cubic UPdCu₄ (space group #216)
functional: r2SCAN meta-GGA
theoretical band gap: 0.00 eV

La3Al2MoO9 (space group P-3m1)
functional: r²SCAN+U
hole mass (in the ab plane): 2.6 m_e

cubic Rh₄InBi₁₂ (space group #204)
functional: r²SCAN+rVV10
volume: 26.9 Å³/atom

tetragonal Rb₂SnI₂Br₂ (space group #139)
functional: r²SCAN+rVV10
electron mass (in the ab plane): 0.18 m_e
electron mass (along c): 4.0 m_e

CuNi2Ti3(PO4)6 (space group P1)
functional: r²SCAN+U
mean Bader charge (Cu): 1.42 e
mean Bader charge (Ni): 1.47 e
mean Bader charge (Ti): 2.48 e
mean Bader charge (P): 3.90 e
mean Bader charge (O): -1.47 e

paranatrolite (Na₂Al₂Si₃O₁₀·3H₂O)
functional: r²SCAN shifted to the HSE06 gap
onset of direct absorption at 1 per μm: 7.30 eV
theoretical onset above band gap: 0.87 eV
onset of direct absorption at 10 per μm: 8.19 eV
direct absorption at 589 nm: 0.00 per μm
efficiency of an ideal solar cell 0.5 μm thick by direct absorption: 0.0 %

cubic YMgPdGa (space group #216)
functional: r2SCAN meta-GGA
colour CIELAB (L*): 69
colour CIELAB (a*): 10
colour CIELAB (b*): -4
colour CIELAB (C*): 11

MoSi2-type HfPd₂
functional: r2SCAN meta-GGA
remark: metallic, and in good metals electrons carry most of the heat
bulk over shear modulus: 3.96
longitudinal sound speed: 4.22 km/s
transverse sound speed: 1.83 km/s
mean sound speed: 2.07 km/s
Debye temperature: 241 K
minimum lattice thermal conductivity: 0.67 W/(m K)

monoclinic Na₂YMoF₈ (space group #10)
functional: r²SCAN+U
distance to the next valence band of its spin: 0.42 eV

rhombohedral Rb₆AgCl₈ (space group #148)
functional: r²SCAN+rVV10
magnetisation: 0.025 T
spin polarisation at Fermi level: -100 %

triclinic Ag₂CrCl₆ (space group #2)
functional: HSE06 hybrid DFT
theoretical least direct gap: 0.10 eV

tetragonal Ag₃Cu₄F₁₂ (space group #139)
functional: r2SCAN meta-GGA
volume: 12.3 Å³/atom

rhombohedral PuZnPO (space group #166)
functional: r2SCAN meta-GGA
mean electron mass: 1.30 m_e

monoclinic HfZr₅Pd₆ (space group #12)
functional: r2SCAN meta-GGA
electrons per atom (filled shells, Hf 5d): 2.9
band centre from the Fermi level (filled shells, Hf 5d): -3.00 eV
electrons per atom (filled shells, Zr 4d): 3.0
band centre from the Fermi level (filled shells, Zr 4d): -2.11 eV
electrons per atom (filled shells, Pd 4d): 9.2
band centre from the Fermi level (filled shells, Pd 4d): -3.81 eV

triclinic Ti₆CCl₁₂ (space group #1)
functional: HSE06 hybrid DFT
sizes of the largest moments within atomic spheres (Ti): 0.84 μB

L21 CeCu₂In
functional: r2SCAN meta-GGA
absorption of a small sphere in water (400 to 700 nm): 19 μm²/μm³
absorption of a small sphere in water (700 to 1350 nm): 5.7 μm²/μm³

orthorhombic LaAuSe₂ (space group #57)
functional: r²SCAN+rVV10
distance to the next valence band: 0.10 eV

monoclinic Sr₂Co₂O₅ (space group #8)
functional: r²SCAN+U
theoretical band gap: 2.05 eV

La2Pd2Ga (space group Immm)
functional: r2SCAN meta-GGA
mean Bader basin volume (La): 22.9 Å³
mean Bader basin volume (Pd): 23.0 Å³
mean Bader basin volume (Ga): 22.8 Å³

Mn3Ir (space group Cmcm)
functional: r2SCAN meta-GGA
states at Fermi level with spin-orbit coupling: 0.46 per eV per atom
cohesive energy with spin-orbit coupling: 4.37 eV/atom

rhombohedral Sn₂AsTe (space group #166)
functional: r²SCAN+rVV10
resistivity times mean free path along worst axis: 13.0 ×10⁻¹⁶ Ω m²

PdCu4Zn (space group C2/m)
functional: r2SCAN meta-GGA
elastic constant (C46): 7.3 GPa

monoclinic AgPdBr₄ (space group #15)
functional: r²SCAN+rVV10
hole density of states mass: 1.6 m_e
effective density of valence states at 300 K: 5.3e+19 per cm³
distance to the next valence band of its spin: 0.04 eV

SrLa2ZnO5 (space group I4/mcm)
functional: HSE06 hybrid DFT
theoretical least direct gap: 5.01 eV
theoretical band gap with spin-orbit coupling: 4.76 eV